Calculated properties

crystal	symmetry	system	functional	remark	result
(-111)-oriented monoclinic HfO₂ after surface hydroxylation (2.3 × 10¹⁴ terminal and 2.3 × 10¹⁴ bridging OH groups/cm²)	-	surface Hf atom (bonded to 6 O, and to Cl of the adsorbate; 1.5 Å below the adsorbate-free surface's top heavy atom) beside intact adsorbed SiCl2, coverage 0.76 per nm²	r2SCAN+rVV10	at best metastable, as a reacted form is lower	minimum Hf–O bond length 2.05 Å; Hf-O bond length (max) 2.24 Å; Hf–Cl bond length to the adsorbate 2.68 Å
S occupying an interfacial Si site in the coincidence-matched Si-terminated NiSi₂(111)/Ta-terminated WC-type TaN(0001) heterostructure	-	substituting on the most open Si site, one solute atom per 0.88 nm², matched at 7:12 surface cells, rotated by 10.9°, TaN strained by -1% and -1%	r2SCAN	not checked against measurements; an idealized interface, with no sites tried inside the TaN	energy of the segregated solute minus that of the solute on a substitutional site in bulk NiSi₂ -0.96 eV
hydroxylated α-cristobalite SiO₂(101) (single silanols, 4.9 OH/nm²)	-	C atom (in a molecule with no bond to the surface; bonded to 3 H and N; one of 4 alike) of intact adsorbed tetramethylethylenediamine, coverage 0.61 per nm²	HSE06 ΔSCF on r2SCAN+rVV10 geometries	its lab check passed, but had no case like this	binding energy Eb of the carbon 1s level with respect to the vacuum level of the surface without adsorbates (calibrated to one measured line) 291.81 eV
bare monoclinic WO3(001)	-	ligand transfer O* + Hacac → O-H* + acac*, which hands acac to a top W atom (originally bonded to 5 O), 1.08 nm² cell	r2SCAN+rVV10	its electronic state is in doubt; the saddle covers only part of the step; the saddle may be that of another motion	oxygen-tungsten distance in the transition-state geometry, for the bond that forms 2.20 Å; hydrogen-oxygen distance in the transition-state geometry, for the bond that forms 0.98 Å; hydrogen-oxygen distance in the transition-state geometry, for the bond that breaks 3.44 Å; lower bound on the magnitude of the transition-state imaginary frequency 812 cm⁻¹
IrSi	Pnma	Cu migration by the interstitial mechanism, axes b < a < c	r2SCAN	-	QTAIM (Bader) net atomic charge of Cu at the saddle point -0.02 e; Cu magnetic moment at the saddle point 0 Bohr magnetons; saddle-point relaxation volume 12.6 Å3; nearest copper-silicon distance at the transition state 2.17 Å; nearest copper-iridium distance at the transition state 2.43 Å
a bilayer of α-In2Se3-type Ga2Te3 (fourfold side up) on α-In2Se3-type Ga2Te3 (fourfold side down) in AbBcA AcBbA stacking	-	sites lettered from the bottom, anions in capitals	optB86b-vdW	not checked against measurements; rough, as the gap is nearly or fully closed; a layer's own planes slip at some shifts, so it may keep its form only by symmetry; sensitive to the choice of valence shells	ΔE vs. AbBcA BaCcB stacking 130.56 meV per unit cell; interlayer separation measured between the facing planes of atoms 4.063 Å
amorphous In-Zn oxide (In:Zn = 2:1)	-	In atom (bonded to 5 O; to 6 O without the defect; 2.74 Å from the defect) at an O vacancy holding one H (charge +1; as H on metal; the missing O was bonded to 4 In and 1 Zn; nearest metals Zn at 2.1 Å, In at 2.3 Å, In at 2.3 Å, In at 2.5 Å and In at 2.7 Å)	LAK on r2SCAN geometries	such values missed their lab check, which had only other elements; a learned potential made the glass	¹¹⁵In NMR quadrupolar coupling parameter C_Q 238 MHz
hydroxylated monoclinic ZrO2(-111), with 4.5 bridging OH per nm²	-	surface Zr atom (bonded to 6 O, and to Cl of the adsorbate; 1.7 Å below the adsorbate-free surface's top heavy atom; one of 2 alike) beside intact adsorbed Si(nPr)Cl3, coverage 0.75 per nm²	PBEsol ΔSCF on r2SCAN+rVV10 geometries	its lab check passed, but had no case like this; partly dissociated, with a bond stretched by over 18%; its calibration, in a metal, may not carry over; at best metastable, as a reacted form is lower; a bond of the surface opens; less sure for a transition metal in a compound	binding energy Eb of the zirconium 3d5/2 level with respect to the vacuum level of the surface without adsorbates (calibrated to one measured line) 185.97 eV
SiF₂ on Ir(100)	-	-	rev-vdW-DF2	this method missed its lab check on binding energies	free energy of adsorption with harmonic vibrational contributions at 200 °C and 10 Pa -2.06 eV; free energy of adsorption with harmonic vibrational contributions at 300 °C and 10 Pa -1.81 eV; free energy of adsorption with harmonic vibrational contributions at 400 °C and 10 Pa -1.56 eV
first TS of aqueous Si–N scission in the silicon nitride cluster model Si(NHSiH₃)(OH)₂–NHSiH₃ by HF with added H₃PO₄	-	3 further explicit waters, etchant at 1 mol/L, its parts already together, associative path; at this point: Si-F forms and H transfer	ωB97M-V/SMD//B3LYP-D4	-	Wiberg bond index of the Si–N bond to the leaving group 0.54; intrinsic atomic orbital (IAO) charge on the Si center 1.84 e; IAO atomic charge on the departing N atom -0.96 e; WBI of the forming Si–F bond 0.13
hexagonal boron nitride	-	Be_B-Si_B pair, at the measured lattice, charge -1, spin 1/2, about C1 symmetry, nucleus: N with 2 B at 1.42 to 1.43 Å and 1 Si at 1.70 Å, 1.7 Å from the atom with the most spin	r2SCAN on HSE06 geometries	this charge is never the stable one	¹⁴N quadrupole coupling constant e²qQ/h -1.14 MHz; Voronoi atomic spin population ρ 0.051 electrons
acetic acid adsorbed on GaN(10-10), with one NH2 on each top Ga and one H on each top N	-	coverage 1.01 per nm², reacted: split into C2H3O2 (unbound) and H (on N), 1 O-H bond opened	RPBE-D3//r2SCAN+rVV10	not checked against measurements; other products may be lower	reactive adsorption energy from the gas (negative if exothermic) -1.16 eV